According to LDA (VWN), Se1 Te1 V3 in Cmcm, No. 63 has a density of states within about 0.4 eV of the Fermi level of 0.792 states/eV per atom. At the PBEsol level, Te-site Cl (Cl_Te) (site 1 of 2) in P3 Pt1 Te4 Y8 in R-3m, No. 166 (doped with 25% chlorine) shows a density of states within about 0.4 eV of the Fermi level of 0.530 states/eV per atom. According to r2SCAN, Mn-site Sc (Sc_Mn) in Heusler MnRu₂Sb (1 in every 8 substituted) has a density of states within about 0.4 eV of the Fermi level of 0.466 states/eV per atom, a spin polarisation near the Fermi level of 82.03 %, a net spin moment of the cell of 28.82 μB and a largest spin moment on one atom of 3.805 μB. At the SCAN+rVV10 level, Ta-site Cd (Cd_Ta) (site 1 of 2) in 6R-TaSe₂ (1 in every 8 substituted) (remark: doubtful: the cells may differ in a second way, such as a distortion that only some of them made, so their differences needn't come from the stated change) shows a density of states within about 0.4 eV of the Fermi level of 0.451 states/eV per atom. According to HSE06, TaCo2 in Fd-3m (remark: doubtful: the cell isn't fully relaxed) has a density of states within about 0.4 eV of the Fermi level of 0.584 states/eV per atom, a spin polarisation near the Fermi level of -22.52 % and a largest spin moment on one atom of 2.268 μB. According to PBEsol, Ti substituting for Sc in ScCu5 in F-43m (1 in 4) has a density of states within about 0.4 eV of the Fermi level of 0.529 states/eV per atom. At the N12 level, a neutral Zr vacancy (site 3 of 5) in Hf2Zr5C3N4 in Cm (42-atom cell) shows a density of states within about 0.4 eV of the Fermi level of 0.222 states/eV per atom. At the HSEsol level, ZrMnZn2Cu2 in Imm2 shows a density of states within about 0.4 eV of the Fermi level of 0.436 states/eV per atom, a spin polarisation near the Fermi level of -71.65 % and a largest spin moment on one atom of 4.229 μB. According to BEEF-vdW, a neutral Fe-on-Al antisite (next to 10 Fe) in Fe10GaAl5 in C2 (32-atom cell) (remark: doubtful: the cells may differ in a second way, such as a distortion that only some of them made, so their differences needn't come from the stated change) has a density of states within about 0.4 eV of the Fermi level of 0.745 states/eV per atom, a spin polarisation near the Fermi level of -41.45 %, a net spin moment of the cell of 45.61 μB and a largest spin moment on one atom of 2.601 μB. At the r2SCAN+D3(BJ)-ATM level, C5 N1 Ti3 V3 in P4/mmm, No. 123 (remark: doubtful: the cells may be in different spin or electronic states, so their differences needn't come from the stated change) shows a density of states within about 0.4 eV of the Fermi level of 0.448 states/eV per atom, a spin polarisation near the Fermi level of 13.78 % and a largest spin moment on one atom of 0.661 μB. According to PBEsol, CoGa2 in Cmcm has a density of states within about 0.4 eV of the Fermi level of 0.418 states/eV per atom, a shear modulus (Hill average) of 66.72 GPa, a Young's modulus (Hill average) of 173.8 GPa, a Poisson's ratio (Hill average) of 0.302, a longitudinal speed of sound in a polycrystal of 5.350 km/s and a transverse speed of sound in a polycrystal of 2.848 km/s. At the HISS level, P-site Br (Br_P) in P2 Sb1 Se3 Y6 in P-1, No. 2 (1 in every 6 substituted) shows a density of states within about 0.4 eV of the Fermi level of 0.286 states/eV per atom.